{"formula": "Ni4AuZn3", "sg": "Pmma", "case": "neutral Ni on the Zn site (site 3 of 3), supercell size: 32 atoms, reference: pure elements", "xc": "r²SCAN", "defect formation energy [eV]": 0.77}
{"formula": "Zr2Ti2VN5", "sg": "R-3m", "case": "neutral vacancy on the Ti sublattice, supercell size: 40 atoms, reference: pure elements", "xc": "LDA", "remark": "doubtful: it includes the strain energy of another functional's geometry", "defect formation energy [eV]": 4.19}
{"formula": "Sr2ScPd7P3", "sg": "I-4m2", "case": "neutral vacancy on the P sublattice (5-fold site), supercell size: 26 atoms, reference: pure elements", "xc": "vdW-DF3-opt2", "remark": "doubtful: it includes the strain energy of another functional's geometry", "defect formation energy [eV]": 2.47}
{"formula": "RuPtAl2", "sg": "P4/mmm", "case": "neutral vacancy on the Al sublattice, supercell size: 32 atoms, reference: pure elements", "xc": "r2SCAN+SOC", "remark": "doubtful: it includes the strain energy of another functional's geometry", "defect formation energy [eV]": 2.80}
{"formula": "Pb4S3Se", "sg": "Cmmm", "case": "neutral O interstitial, 32-atom cell, from the pure elements", "xc": "r2SCAN+rVV10", "remark": "doubtful: it includes the strain energy of another functional's geometry", "defect formation energy [eV]": -0.43}
{"formula": "ScNbPd6", "sg": "P4/mmm", "case": "neutral vacancy on the Nb sublattice, supercell size: 32 atoms, reference: pure elements", "xc": "rMS-RPBEl", "remark": "doubtful: it includes the strain energy of another functional's geometry", "defect formation energy [eV]": 2.39}
{"formula": "Mg2Zn4Se3Te3", "sg": "Cm", "case": "neutral Te-on-Se antisite (site 3 of 3), 36-atom cell, from the pure elements", "xc": "HSE06", "defect formation energy [eV]": 0.55}
{"formula": "Rh2Al3", "sg": "P-3m1", "case": "neutral vacancy on the Al sublattice (6-fold site), Al-rich case, periodic cell with 30 atoms", "xc": "PET-OMAD-S (machine-learned potential)", "defect formation energy [eV]": 3.14}